Q: What does harmonic transition-state theory on RPBE//rev-vdW-DF2 give for dissociation of adsorbed AlHCl₂ into AlCl₂* and H* on Al-terminated Al₃Ti(110)?
A: The log10 of the forward rate constant in s⁻¹ at 200 °C is 9.9, the log10 of the forward rate constant in s⁻¹ at 300 °C is 10.6, the log10 of the forward rate constant in s⁻¹ at 400 °C is 11.1, the common logarithm of the rate constant of the back reaction in s⁻¹ per site, at 300 °C and unit coverages is 10.6 and the common logarithm of the reaction probability per molecule striking the surface from the gas at 300 °C is 0.0.

Task: estimate the r2SCAN result for the recoil ejection of SiF from the surface of Si(111), with one H on each top Si atom, then modified (added HF: 0.9 per nm²) (kick along the outward normal to the group SiF as a whole, which has 3 Si-Si bonds to the surface and whose Si lies 1.63 Å below the highest atom, 1.15 nm² cell at 0 K) (remark: Bader's method divides the host's own bonds unreliably).
Answer: Bader partial charge on the recoil silicon atom before it is kicked 0.75 e and pre-recoil average Bader net charge of the silicon atoms bonded to it 0.70 e

Task: estimate the transition-state theory on rev-vdW-DF2//r2SCAN+rVV10 result for the etch step (*O)3Si(NH2) + HF(g) + H2O(g) → (*O)3SiF + H2O(g) + NH3(g) (HF replacing NH2, with H2O as the proton's relay) on hydroxylated α-cristobalite SiO₂(101) (4.9 OH/nm², single silanols) (1.63 nm² cell) (remark: r2SCAN+rVV10 missed its lab check on barriers; the products lie above the transition state).
Answer: log₁₀ of the surface reaction rate constant k (s⁻¹) from the adsorbed state at 25 °C 3.5, log₁₀ of the surface reaction rate constant k (s⁻¹) from the adsorbed state at 250 °C 6.8 and log₁₀ of the surface reaction rate constant k (s⁻¹) from the adsorbed state at 600 °C 8.5

Task: estimate the PBEsol result for polar o-phase (Pca21) HfO₂ containing uncompensated O vacancies at a site concentration of 3.12% ((001) film at +2% biaxial strain, Hf32O62 cell) (remark: not checked against measurements).
Answer: unit-cell edge length a 5.332 Å, b-axis lattice constant 5.115 Å and lattice constant c 4.960 Å

Task: estimate the ωB97M-V//ωB97X-D3(BJ) result for the prereaction complex for the insertion WOCl₄(g) + SiF₂(g) → WO(SiClF₂)Cl₃(g) (singlet) (remark: not checked against measurements).
Answer: 298 K enthalpy referenced to the isolated reactants -33.9 kJ/mol

Task: estimate the r2SCAN result for an O atom (bonded to 1 In, 1 Ga and 2 Zn; 2.94 Å from the defect) at an O vacancy holding one H (charge +1; as H on metal; the missing O was bonded to 1 Ga and 2 Zn; nearest metals Zn at 1.8 Å, Zn at 2.6 Å, Ga at 3.5 Å, Zn at 3.6 Å and Zn at 3.6 Å) in amorphous InGaZnO4 (remark: not checked against measurements; a learned potential made the glass; includes a lasting rearrangement of the glass; without the cell's charged background, about 0.2 eV higher per unit of positive charge; with the core hole its sign may differ).
Answer: initial-state ΔBE(O 1s) vs. the O mean in the defect-free film 0.66 eV and O 1s binding energy shift in the initial-state approximation, relative to the same atom without the defect 0.12 eV

Task: estimate the r2SCAN with semicore states result for a Zn atom (bonded to 4 O at 1.94 to 2.04 Å) in non-crystalline In–Ga–Zn oxide with [In]:[Ga]:[Zn] = 1:3:2 (defect-free, quenched sample 5) (remark: such values missed their lab check; a learned potential made the glass).
Answer: ⁶⁷Zn quadrupole coupling C_Q (eQV_zz/h) 32.8 MHz

Task: estimate the ωB97M-V/C-PCM//B3LYP-D4 result for the cleavage of the Si–N bond of the silicon nitride cluster model Si(NHSiH₃)₂(OH)-NHSiH₃ by NH₃ in aqueous solution (3 further explicit waters, etchant at 1 mol/L, associative path) (remark: this method missed its lab check).
Answer: Gibbs energy change ΔG for forming the prereaction complex from the separated reactants at 25 °C 30.0 kJ/mol, first transition-state free energy referenced to the reactants at infinite separation (silicon–nitrogen bond formation, 25 °C) 104.0 kJ/mol, ΔG(separated reactants → intermediate adduct) at 25 °C 98.1 kJ/mol and free energy of the product complex with respect to the isolated reactants at 25 °C 31.6 kJ/mol